Simulation summary

When the point defect Y(Ge) in α-quartz germania (charge +1, spin 1, about C1 symmetry, nucleus: Ge with 4 O at 1.72 to 1.81 Å, 4.04 Å from the atom with the most spin) is calculated with HSE (remark: a lower, rearranged state exists; the ground state is unsure), the ⁷³Ge NQCC (eQV_zz/h) is -30.5 MHz, the asymmetry parameter of the electric-field-gradient (EFG) tensor is 0.35, the net unpaired spin inside the atomic Voronoi polyhedron is -0.008 electrons, the s-projected spin magnetization within the atom's PAW sphere is -0.006 electrons, the l = 1 component of the spin population in the atom's PAW sphere is -0.014 electrons and the d-orbital spin population in the atom's PAW sphere is 0.004 electrons.